First-principles data

crystal	system	theory	remark	result
bare a-InGaZnO4	N atom (bonded to 2 C and Ta; one of 3 alike) of intact adsorbed Ta(NMe2)5, 0.86 nm⁻² coverage	r²SCAN ΔSCF on r²SCAN+rVV10 geometries	not checked against measurements; one small patch, and a learned potential made the glass; partly dissociated, with a bond stretched by over 18%; at best metastable, as a reacted form is lower; a bond of the surface opens	core-level N 1s binding-energy shift (relative to N bonded to 2 C and Ta in gaseous Ta(NMe2)5, a mean over 5 such atoms) 0.61 eV; initial-state part of the N 1s shift (relative to N bonded to 2 C and Ta in gaseous Ta(NMe2)5, a mean over 5 such atoms) 1.51 eV; final-state (screening) part of the N 1s shift (relative to N bonded to 2 C and Ta in gaseous Ta(NMe2)5, a mean over 5 such atoms) -0.90 eV
fluorinated monoclinic HfO2(001) with 7.6 × 10¹⁴ bridging F atoms/cm²	N atom (bonded to 2 C and Si, and to Hf of the surface) of intact adsorbed SiMe3(NMe2), 0.95 nm⁻² coverage	PBEsol ΔSCF on r²SCAN+rVV10 geometries	not checked against measurements; one of several forms of this termination; the surface is metastable, as it has a lower form	core-level N 1s binding-energy shift (relative to N bonded to 2 C and Si in gaseous SiMe3(NMe2)) 0.85 eV
zircon-type hafnium(IV) silicate	nitrogen-silicon pair (N_O–Si_Hf), charge +1, atom: N with 1 O at 1.52 Å and 2 Si at 1.80 to 1.86 Å, part of the defect	HSE06 ΔSCF on r²SCAN geometries	such values missed their lab check	core-level N 1s binding-energy shift (relative to N on O's site at charge -1) 4.61 eV
polar-oriented GaN with Si3N4 overlayers	N atom (bonded to 3 Ga at 1.86 to 1.91 Å; 2.9 Å from the defect's centre; 1.0 Å into the GaN from the interface at the N face (000-1) of GaN) at an N vacancy (charge -1; 3.3 Å into the GaN from the interface at the N face (000-1) of GaN) in a stack	HSE06 ΔSCF	atoms' shifts narrowly missed their lab check; one small model of the interface	core-level N 1s binding-energy shift (relative to the same atom without the defect) -0.51 eV
clean Cu2O(111) surface	N atom (bonded to 2 H and C, and to Cu of the surface) of intact adsorbed aniline, 0.81 nm⁻² coverage	r²SCAN ΔSCF on r²SCAN+rVV10 geometries	not checked against measurements; another termination may be more stable; the surface is metastable, as it has a lower form; includes a rearrangement of the slab	core-level N 1s binding-energy shift (relative to N bonded to 2 H and C in gaseous aniline) 0.87 eV; initial-state part of the N 1s shift (relative to N bonded to 2 H and C in gaseous aniline) 2.72 eV; final-state (screening) part of the N 1s shift (relative to N bonded to 2 H and C in gaseous aniline) -1.85 eV
Si(001) with an overlayer of Si3N4	N atom (bonded to 2 Si at 1.62 to 1.68 Å with an angle of 132°; 4.0 Å from the defect's centre; 0.4 Å into the amorphous Si3N4 from the interface) at a Si vacancy (charge 0; 2.5 Å into the Si from the interface) in a stack	PBEsol ΔSCF on HSE06 geometries	atoms' shifts narrowly missed their lab check; one small model of the interface; atoms move off their sites	core-level N 1s binding-energy shift (relative to the mean line inside the amorphous Si3N4 without the defect) -1.55 eV; initial-state part of the N 1s shift (relative to the mean line inside the amorphous Si3N4 without the defect) -0.63 eV; final-state (screening) part of the N 1s shift (relative to the mean line inside the amorphous Si3N4 without the defect) -0.92 eV
hydroxyl-terminated α-Al2O3(0001) at a bridging OH coverage of 15.3 nm⁻²	N atom (in a molecule with no bond to the surface; bonded to H, C and Si; donating an H bond to O) of intact adsorbed SiH2(NHtBu)2, 0.73 nm⁻² coverage	PBEsol ΔSCF on r²SCAN+rVV10 geometries	not checked against measurements	core-level N 1s binding-energy shift (relative to N bonded to H, C and Si in gaseous SiH2(NHtBu)2) -1.13 eV
polar-oriented Al0.25Ga0.75N with SiO2 overlayers	N atom (bonded to 1 Al at 1.93 Å, 1 Si at 1.97 Å and 3 Ga at 1.97 to 2.31 Å; bonded to the added Si; 3.6 Å into the Al0.25Ga0.75N from the interface at the metal face (0001) of Al0.25Ga0.75N) at a Ga dangling bond (backed by three N) with Si in place of the Ga (charge +2; 1.6 Å into the Al0.25Ga0.75N from the interface at the metal face (0001) of Al0.25Ga0.75N) in a stack	HSE06 ΔSCF	atoms' shifts narrowly missed their lab check; one small model of the interface	core-level N 1s binding-energy shift (relative to the same atom without the defect) 1.57 eV
clean (100) surface of silicon with p(2×2) ordering of buckled dimers	N atom (in C12H29N3Ta; bonded to C and Ta, and to Si of the surface) of reacted Ta(NtBu)(NEt2)3 (split into C12H29N3Ta (on Si) and C4H10N (on Si)), 0.42 nm⁻² coverage	r²SCAN ΔSCF on r²SCAN+rVV10 geometries	not checked against measurements; other products may be lower	core-level N 1s binding-energy shift (relative to N bonded to C and Ta in gaseous Ta(NtBu)(NEt2)3) 1.46 eV; initial-state part of the N 1s shift (relative to N bonded to C and Ta in gaseous Ta(NtBu)(NEt2)3) 2.98 eV; final-state (screening) part of the N 1s shift (relative to N bonded to C and Ta in gaseous Ta(NtBu)(NEt2)3) -1.52 eV
(111)-oriented TiN with one NH on every N site of the next growth layer	N atom (in C6H18N3Ti; bonded to 2 C and Ti; accepting an H bond from N; one of 2 alike) of the adsorbed product of the step N-Ti(NEtMe)3* + NH3 → N-Ti(NH2)(NEtMe)2* + HNEtMe (earlier: Ti(NEtMe)4 binds at N-H and loses NEtMe as HNEtMe), 1.08 nm⁻² coverage	PBEsol ΔSCF on r²SCAN+rVV10 geometries	not checked against measurements; an idealized termination; the product may have lower forms; the hole is probably overscreened in this small cell	core-level N 1s binding-energy shift (relative to N bonded to 2 C and Ti in gaseous Ti(NEtMe)4, after adding the adsorbate-free surface's work function) -2.23 eV
hydroxylated (001) surface of monoclinic ZrO2 with 7.5 bridging OH groups per nm²	N atom (in C9H17N2Zr; bonded to 2 C and Zr, and to Zr of the surface) of the adsorbed product of the step O-H* + ZrCp(NMe2)3 → O-Zr(C5H5)(NMe2)2* + HNMe2, 0.93 nm⁻² coverage	PBEsol ΔSCF on r²SCAN+rVV10 geometries	not checked against measurements; the product may have lower forms	core-level N 1s binding-energy shift (relative to N bonded to 2 C and Zr in gaseous ZrCp(NMe2)3, a mean over 3 such atoms) -0.02 eV
pristine C54 TiSi2(001)	N atom (in C9H24N3Ti; bonded to 2 C and Ti; one of 2 alike) of reacted Ti(NEtMe)4 (split into C9H24N3Ti (on Si and Ti) and C3H8N (on Ti)), 0.64 nm⁻² coverage	PBEsol ΔSCF on r²SCAN+rVV10 geometries	not checked against measurements; the thin slab distorts; the surface is metastable, as it has a lower form; other products may be lower	core-level N 1s binding-energy shift (relative to N bonded to 2 C and Ti in gaseous Ti(NEtMe)4, after adding the adsorbate-free surface's work function) -0.94 eV
clean (100) surface of germanium with p(2×2) ordering of buckled dimers	N atom (in C6H18N3Ti; bonded to 2 C and Ti; one of 2 alike) of the adsorbed product of the step Ti(NMe2)4 → Ti(NMe2)3* + NMe2*, 0.78 nm⁻² coverage	r²SCAN ΔSCF on r²SCAN+rVV10 geometries	not checked against measurements; the product may have lower forms	core-level N 1s binding-energy shift (relative to N bonded to 2 C and Ti in gaseous Ti(NMe2)4) 0.32 eV; initial-state part of the N 1s shift (relative to N bonded to 2 C and Ti in gaseous Ti(NMe2)4) 2.07 eV; final-state (screening) part of the N 1s shift (relative to N bonded to 2 C and Ti in gaseous Ti(NMe2)4) -1.75 eV
pseudomorphic Al0.25Ga0.75N layer on a GaN(0001) substrate	N atom (bonded to 4 Ga at 1.98 to 2.13 Å and 1 Al at 2.21 Å; 4.9 Å from the defect's centre; 1.2 Å into the Al0.25Ga0.75N from the interface at the Ga face (0001) of GaN) at an N vacancy (charge +3; 6.1 Å into the Al0.25Ga0.75N from the interface at the Ga face (0001) of GaN) in a stack	HSE06 ΔSCF	atoms' shifts narrowly missed their lab check; one small model of the interface; the alloy is an ordered stand-in	core-level N 1s binding-energy shift (relative to the same atom without the defect) 1.22 eV
wurtzite gallium mononitride	lithium-hydrogen pair (Li_Ga–H_i), charge -1, atom: N with 1 H at 1.01 Å and 3 Ga at 1.95 Å, 1.0 Å from the defect	PBEsol ΔSCF on r²SCAN geometries	such values missed their lab check	core-level N 1s binding-energy shift (relative to the perfect crystal) 0.39 eV
(0001) surface of β-Si3N4 with NH2 and NH coverages of 6.0 and 6.0 nm⁻²	N atom (in C4H12N2Si; bonded to 2 C and Si; accepting an H bond from N; one of 2 alike) of the adsorbed product of the step N-SiH(NMe2)2* + H → N-Si(NMe2)2* + H2 (earlier: SiH(NMe2)3 binds at N-H and loses NMe2 as HNMe2), 0.67 nm⁻² coverage	PBEsol ΔSCF on r²SCAN+rVV10 geometries	not checked against measurements; the product may have lower forms	core-level N 1s binding-energy shift (relative to N bonded to 2 C and Si in gaseous SiH(NMe2)3) -1.10 eV